Calculations on the reaction Ni(tmeda)Cl2* + Si* → Ni(tmeda)Cl* + SiCl* on Ni/Si-terminated NiSi(111) (tmeda: tetramethylethylenediamine) with harmonic transition-state theory on optB88-vdW//rev-vdW-DF2 (remark: the same calculation in rev-vdW-DF2 missed its lab check on barriers; the surface itself rearranges; a much lower path may exist; only an estimate, as no saddle converged; further bonds break past the saddle) yield a log10 of the forward rate constant in s⁻¹ at 200 °C, per site at unit coverages of -2.6, a log10 of the forward rate constant in s⁻¹ at 300 °C, per site at unit coverages of 0.1, a log10 of the forward rate constant in s⁻¹ at 400 °C, per site at unit coverages of 2.1 and a log10 kb (s⁻¹ per site, unit coverages) at 300 °C of -12.5.